Calculated properties

1. pair of neutral Ge and Lu atoms in vacuum, lowest-energy spin-unrestricted solution found: scalar-relativistic LDA (remark: unlike r2SCAN's) net number of unpaired electrons at 2.4 Å 1
2. pair of neutral Co and In atoms in vacuum, lowest-energy spin-unrestricted solution found: scalar-relativistic Hartree-Fock (remark: unlike r2SCAN's) net number of unpaired electrons at 1.5 Å 4, net number of unpaired electrons at 1.6 Å 4, net number of unpaired electrons at 1.8 Å 6
3. an isolated pair of neutral P and Zn atoms, lowest electronic state found, spin-unrestricted: scalar-relativistic LDA (remark: unlike r2SCAN's) net number of unpaired electrons at 2.2 Å 1
4. pair of neutral Na and Rb atoms in vacuum, lowest-energy spin-unrestricted solution found: scalar-relativistic r²SCAN net number of unpaired electrons at 3 Å 0.00
5. pair of neutral W and Pt atoms in vacuum, lowest-energy spin-unrestricted solution found: scalar-relativistic r²SCAN net number of unpaired electrons at 1 Å 4, net number of unpaired electrons at 1.1 Å 4, net number of unpaired electrons at 1.2 Å 4, net number of unpaired electrons at 1.3 Å 4, net number of unpaired electrons at 1.4 Å 4, net number of unpaired electrons at 1.5 Å 2
6. an isolated pair of neutral Ga and Sb atoms, lowest electronic state found, spin-unrestricted: scalar-relativistic PBE0 (remark: unlike r2SCAN's) net number of unpaired electrons at 0.4 Å 2
7. pair of neutral Ni and Kr atoms in vacuum, lowest-energy spin-unrestricted solution found: scalar-relativistic MP2 (remark: less sure, as one determinant describes the pair poorly; unlike r2SCAN's) net number of unpaired electrons at 2 Å 2
8. an isolated pair of neutral Mg and Ru atoms, lowest electronic state found, spin-unrestricted: scalar-relativistic LDA (remark: unlike r2SCAN's) net number of unpaired electrons at 0.2 Å 0.00, net number of unpaired electrons at 0.25 Å 0.00, net number of unpaired electrons at 0.3 Å 0.00, net number of unpaired electrons at 0.7 Å 4, net number of unpaired electrons at 0.8 Å 0.00, net number of unpaired electrons at 2.4 Å 2
9. an isolated pair of neutral Se and Zr atoms, lowest electronic state found, spin-unrestricted: scalar-relativistic PBE0 (remark: unlike r2SCAN's) net number of unpaired electrons at 1.6 Å 0.00, net number of unpaired electrons at 1.8 Å 0.00
10. pair of neutral Rb and Os atoms in vacuum, lowest-energy spin-unrestricted solution found: scalar-relativistic r²SCAN net number of unpaired electrons at 1.4 Å 1, net number of unpaired electrons at 1.5 Å 1, net number of unpaired electrons at 1.6 Å 1, net number of unpaired electrons at 1.8 Å 1, net number of unpaired electrons at 2 Å 1, net number of unpaired electrons at 2.2 Å 3
11. pair of neutral Nb and Hg atoms in vacuum, lowest-energy spin-unrestricted solution found: scalar-relativistic r²SCAN net number of unpaired electrons at 1.5 Å 5, net number of unpaired electrons at 1.6 Å 5, net number of unpaired electrons at 1.8 Å 5, net number of unpaired electrons at 2 Å 5, net number of unpaired electrons at 2.2 Å 5, net number of unpaired electrons at 2.4 Å 5
12. pair of neutral Ca and Lu atoms in vacuum, lowest-energy spin-unrestricted solution found: scalar-relativistic CCSD(T) (remark: unlike r2SCAN's) net number of unpaired electrons at 0.6 Å 1, net number of unpaired electrons at 2.8 Å 3
13. pair of neutral Zr and Sb atoms in vacuum, lowest-energy spin-unrestricted solution found: scalar-relativistic ωB97M-V (remark: unlike r2SCAN's) net number of unpaired electrons at 0.35 Å 1, net number of unpaired electrons at 1.8 Å 1
14. pair of neutral Be and Ir atoms in vacuum, lowest-energy spin-unrestricted solution found: scalar-relativistic r²SCAN net number of unpaired electrons at 1.6 Å 1
15. an isolated pair of neutral Ru and W atoms, lowest electronic state found, spin-unrestricted: scalar-relativistic ωB97M-V (remark: unlike r2SCAN's) net number of unpaired electrons at 0.6 Å 2
16. an isolated pair of neutral Ne and Ir atoms, lowest electronic state found, spin-unrestricted: scalar-relativistic r²SCAN net number of unpaired electrons at 0.25 Å 1, net number of unpaired electrons at 0.3 Å 1, net number of unpaired electrons at 0.35 Å 1, net number of unpaired electrons at 0.4 Å 1, net number of unpaired electrons at 0.45 Å 1, net number of unpaired electrons at 0.5 Å 1
17. pair of neutral Cr and Se atoms in vacuum, lowest-energy spin-unrestricted solution found: scalar-relativistic CCSD(T) (remark: unlike r2SCAN's) net number of unpaired electrons at 0.7 Å 0.00, net number of unpaired electrons at 1 Å 0.00, net number of unpaired electrons at 1.5 Å 2, net number of unpaired electrons at 1.6 Å 2
18. isolated neutral Tc–Tc diatomic system, lowest-energy spin-unrestricted solution found: scalar-relativistic LDA (remark: unlike r2SCAN's) net number of unpaired electrons at 0.4 Å 0.00, net number of unpaired electrons at 0.45 Å 2, net number of unpaired electrons at 0.6 Å 2, net number of unpaired electrons at 0.7 Å 2, net number of unpaired electrons at 1.1 Å 2, net number of unpaired electrons at 2 Å 2
19. pair of neutral Cs and Os atoms in vacuum, lowest-energy spin-unrestricted solution found: scalar-relativistic Hartree-Fock (remark: unlike r2SCAN's) net number of unpaired electrons at 2 Å 3
20. an isolated pair of neutral O and Kr atoms, lowest electronic state found, spin-unrestricted: scalar-relativistic CCSD(T) (remark: unlike r2SCAN's) net number of unpaired electrons at 0.25 Å 2
21. an isolated pair of neutral K and Mo atoms, lowest electronic state found, spin-unrestricted: scalar-relativistic r²SCAN net number of unpaired electrons at 0.6 Å 1, net number of unpaired electrons at 0.7 Å 1, net number of unpaired electrons at 0.8 Å 1, net number of unpaired electrons at 0.9 Å 1, net number of unpaired electrons at 1 Å 3, net number of unpaired electrons at 1.1 Å 3
22. pair of neutral Ne and Sb atoms in vacuum, lowest-energy spin-unrestricted solution found: scalar-relativistic r²SCAN net number of unpaired electrons at 0.2 Å 1, net number of unpaired electrons at 0.25 Å 1, net number of unpaired electrons at 0.3 Å 1, net number of unpaired electrons at 0.35 Å 1, net number of unpaired electrons at 0.4 Å 1, net number of unpaired electrons at 0.45 Å 1
23. isolated neutral Hf–Hf diatomic system, lowest-energy spin-unrestricted solution found: scalar-relativistic r²SCAN net number of unpaired electrons at 0.4 Å 0.00, net number of unpaired electrons at 0.5 Å 0.00, net number of unpaired electrons at 0.7 Å 0.00, net number of unpaired electrons at 0.8 Å 2, net number of unpaired electrons at 0.9 Å 2, net number of unpaired electrons at 1 Å 2
24. pair of neutral Pd and Ba atoms in vacuum, lowest-energy spin-unrestricted solution found: scalar-relativistic r²SCAN net number of unpaired electrons at 0.9 Å 0.00, net number of unpaired electrons at 1 Å 0.00, net number of unpaired electrons at 1.1 Å 0.00, net number of unpaired electrons at 1.2 Å 0.00, net number of unpaired electrons at 1.3 Å 0.00, net number of unpaired electrons at 1.4 Å 0.00